First-principles data

[harmonic transition-state theory on r2SCAN+rVV10//rev-vdW-DF2] transfer of one hydrogen atom from SiH3Cl* to the surface, leaving SiH2Cl*, on Ni/Si-terminated NiSi(111) with Si preadsorbed at an areal density of 2.6 nm⁻², cell cross-section 1.16 nm^2 (remark: the same calculation in rev-vdW-DF2 missed its lab check on clean surfaces' barriers): log10 of the forward rate constant in s⁻¹ (200 °C) = 8.7, log10 of the forward rate constant in s⁻¹ (300 °C) = 9.2, log10 of the forward rate constant in s⁻¹ (400 °C) = 9.5, log10 of the backward rate constant in s⁻¹ (300 °C, per site at unit coverages) = 2.5, log10 of the reaction probability per collision from the gas (300 °C) = -3.1
[HSE06-D3(BJ) on r2SCAN+rVV10 geometries] AbC AcB-stacked antiparallel bilayer PtSe2, -2% equibiaxial strain, bottom-up stacking notation, uppercase anions (remark: not checked against measurements): electrostatic potential step (vacuum above minus below) = 75.8 mV
[HSE06 on r2SCAN geometries] non-crystalline In–Ga–Zn oxide with [In]:[Ga]:[Zn] = 5:1:6, Ga atom (bonded to 5 O; 3.81 Å from the defect) at interstitial H (charge -1; as a hydroxyl; nearest metals Zn at 2.4 Å, Zn at 2.5 Å, In at 2.7 Å, Zn at 2.9 Å and Zn at 3.3 Å) (remark: such values missed their lab check; a learned potential made the glass; it may ionize in a larger cell; metals trap two of the electrons, and in HSE06 such forms are almost never as stable as charge +1): quadrupole coupling C_Q of ⁷¹Ga = -22.1 MHz
[HSE06 on r2SCAN+rVV10 geometries] Ce-doped tetragonal HfO2 (P42/nmc) with 6.25% of the cation sites substituted, polar-phase (111) in-plane lattice, ε_∥ = -3%, this phase in its lowest-energy epitaxial orientation, single quasirandom Hf30Ce2O64 supercell (remark: the same calculation in r2SCAN+rVV10 missed its lab check; the tetragonal cell is distorted, and is tetragonal only on average): energy relative to the polar Pca21 film = -57.1 meV per formula unit
[r2SCAN + a Boltzmann size-effect model] AuCu3-type ScGa3, (110) single crystal, transport along [001], fully diffuse surface scattering (p = 0) (remark: not checked against measurements; its bulk resistivity comes from a calculation that missed its lab check): square-wire resistivity at 295 K (5 nm wide) = 33.0 μΩ cm, square-wire resistivity at 295 K (10 nm wide) = 22.7 μΩ cm, square-wire resistivity at 295 K (20 nm wide) = 17.4 μΩ cm
[rev-vdW-DF2] Ni(111) with adsorbed NHN: shortest bond from adsorbate N to surface Ni = 1.85 Å, N-N bond length within the adsorbate = 1.25 Å, N-H bond length within the adsorbate = 1.04 Å
[harmonic transition-state theory on r2SCAN+rVV10//rev-vdW-DF2] the reaction Ti(N(CH3)2)4* + H* → Ti(N(CH3)2)3* + HN(CH3)2* on Al-terminated Al3Ti(110) (remark: the same calculation in rev-vdW-DF2 missed its lab check on barriers; may include the slab's own magnetism; only an estimate, as no saddle converged): log10 of the forward rate constant in s⁻¹ (200 °C, per site at unit coverages) = 3.5, log10 of the forward rate constant in s⁻¹ (300 °C, per site at unit coverages) = 5.3, log10 of the forward rate constant in s⁻¹ (400 °C, per site at unit coverages) = 6.6, log10 of the backward rate constant in s⁻¹ (300 °C, per site at unit coverages) = -6.3
[r2SCAN+rVV10] single Au atom adsorbed on clean WC(0001) with W as the outermost layer, not reacted with the substrate (remark: this method missed its lab check): binding energy against the free atom (positive if bound) = 4.15 eV
[rev-vdW-DF2] Mo(110) with adsorbed CH2CCHCCH: shortest bond from adsorbate C to surface Mo = 2.06 Å, shortest bond from adsorbate H to surface Mo = 2.04 Å, longest C-H bond length within the adsorbate = 1.16 Å, longest C-C bond length within the adsorbate = 1.47 Å
[ωB97M-V/SMD//B3LYP-D4] intermediate in the aqueous cleavage of the Si-O bond of Si(OH)3-OSO2OH (a cluster model of SiO2 in sulfuric acid) by H3PO4, 3 further explicit waters, etchant at 1 mol/L, associative path; at this point: adduct: Si-O Wiberg bond order (bond to the leaving group) = 0.46, intrinsic atomic orbital charge on the central Si = 1.90 e, intrinsic atomic orbital charge on the leaving O = -0.95 e
[rev-vdW-DF2] CH3NCO(a) → CH3N(a) + CO(a) on the ruthenium (10-11) surface: N-C distance in the transition state (breaking bond) = 1.82 Å, magnitude of the transition state's imaginary frequency (rigid slab) = 488 cm-1, net Bader charge on the adsorbate in the transition state = -0.68 e, zero-point correction to the forward barrier = -0.05 eV
[LAK on r2SCAN geometries] amorphous ternary oxide containing indium and gallium in a mole ratio of 1 to 5, O atom (neighbours Ga at 1.86 Å (which has 4 O), Ga at 1.93 Å (4 O), Ga at 1.94 Å (4 O); 2.1 Å from the defect) at an O vacancy (charge +2; the missing O was bonded to 3 Ga; nearest metals Ga at 2.0 Å, Ga at 2.2 Å, Ga at 2.3 Å, Ga at 3.2 Å and Ga at 3.9 Å) (remark: such values missed their lab check; a learned potential made the glass): quadrupole coupling C_Q of ¹⁷O = 5.85 MHz, field-gradient asymmetry η = 0.51
[scalar-relativistic MP2] neutral Cl atom interacting with a neutral Sc atom in vacuum, most stable electronic state found, E = 0 for the dissociated atoms (remark: not checked against measurements): interaction energy (0.45 Å apart) = 1074.1 eV, interaction energy (0.5 Å apart) = 808.9 eV, interaction energy (0.6 Å apart) = 488.9 eV, interaction energy (0.7 Å apart) = 315.4 eV, interaction energy (0.8 Å apart) = 198.6 eV, interaction energy (0.9 Å apart) = 123.1 eV
[HSE06 on r2SCAN geometries] amorphous In-Zn oxide (In:Zn = 1:5), In atom (bonded to 5 O; 3.43 Å from the defect) at an O vacancy holding one H (charge -1; as H on metal; the missing O was bonded to 4 Zn; nearest metals Zn at 1.8 Å, Zn at 1.9 Å, Zn at 2.4 Å, Zn at 2.6 Å and Zn at 3.2 Å) (remark: such values missed their lab check, which had only other elements; a learned potential made the glass; it may ionize in a larger cell; metals trap two of the electrons, and in HSE06 such forms are almost never as stable as charge +1): quadrupole coupling C_Q of ¹¹⁵In = 113 MHz
[PBEsol on r2SCAN+rVV10 geometries] a free-standing (111) film of 8 cation layers cut from polar orthorhombic (Pca21) HfO2, polar axis c, with 4 H2O taken up on each face and 1 × (H⁺ taken off on the positive face and H⁺ added on the negative face) per 45 Å² cell (remark: not checked against measurements): surface energy (mean of both faces, relative to the crystal and free H2O at 0 K) = -0.41 J/m2, energy relative to the bulk monoclinic (P21/c) phase and free H2O at 0 K = -12.5 meV per cation, energy of the crystal that it was cut from relative to the bulk monoclinic (P21/c) phase = 60.0 meV per cation, energy change from the bare film (per cell, taking up H2O, negative if favorable) = -10.910 eV
[PBEsol ΔSCF on r2SCAN geometries] amorphous HfO2 between TiN(001) electrodes with 5.2 more O per nm², N atom (bonded to 1 C at 1.32 Å, 2 Ti at 2.05 to 2.10 Å and 1 Hf at 2.28 Å; bonded to the added C; 1.2 Å outside the electrode's outer plane) at interstitial C (in the electrode's outer plane) in a stack (remark: atoms' shifts narrowly missed their lab check; one small model of the interface; the stack has a lower, rebuilt form; includes a wider rearrangement of the stack; atoms move off their sites): core-level N 1s binding-energy shift (relative to the same atom without the defect) = 0.48 eV, initial-state part of the N 1s shift (relative to the same atom without the defect) = 0.20 eV, final-state (screening) part of the N 1s shift (relative to the same atom without the defect) = 0.28 eV